Calculated properties

Q: What does the study of adsorption in HSE06+D4 (starting from r2SCAN's structures) give for the Ti4CN3(01-18) surface (space group R-3m)?
A: The Cl adsorption energy (HSE06+D4) is -1.71 eV.

Q: What does the study of adsorption in HSE06+D4 (starting from r2SCAN's structures) give for the (11-20) surface of Cu4ZnAl5 (space group P-3m1)?
A: The Cl adsorption energy (HSE06+D4) is -1.548 eV.

Task: estimate the the study of adsorption in HSE06+D4 (starting from r2SCAN's structures) result for the (10-10) surface of V2GaC (space group P63/mmc).
Answer: Cl adsorption energy (HSE06+D4) -1.77 eV

Q: What does the study of adsorption in HSE06+D4 (starting from r2SCAN's structures) give for the LiMg6Ga(100) surface (space group Amm2) (remark: on one of two sides that nearly tie)?
A: The Cl adsorption energy (HSE06+D4) is -2.09 eV.

Q: What does the study of adsorption in HSE06+D4 (starting from r2SCAN's structures) give for the La2CSe(10-14) surface (space group R-3m) (slab: large)?
A: The Cl adsorption energy (HSE06+D4) is -1.83 eV.

Task: estimate the the study of adsorption in HSE06+D4 (starting from r2SCAN's structures) result for the Ti4BN2(130) surface (space group Cmcm).
Answer: Cl adsorption energy (HSE06+D4) -3.19 eV

Q: What does the study of adsorption in HSE06+D4 (starting from r2SCAN's structures) give for the Ti5CN4(10-110) surface (space group R-3m)?
A: The Cl adsorption energy (HSE06+D4) is -1.77 eV.